DFT results

According to r2SCAN meta-GGA, monoclinic Co₃Ni₃Ge₂Si₄ (Pm, no. 6) (pressure: 8 GPa) has a calculated E_gap of 0.00 eV.